DFT results

Crystal  Theory  Spin moment of Sc [μB]  Spin moment of Co [μB]
cubic Laves phase ScCo2  DFT-LDA  0.00  0.00